{"formula": "monoclinic Ni3Sn4(100)/orthorhombic InOF(100) junction", "xc": "r2SCAN+rVV10", "shortest nearest-neighbour distance across the interface [Å]": 1.88, "interfacial dipole shift [eV]": -2.09}
{"formula": "P21/m MoTe2(001) on P21/c ZrO2(11-1)", "xc": "r2SCAN+rVV10", "shortest nearest-neighbour distance across the interface [Å]": 3.03, "interfacial dipole shift [eV]": -0.456}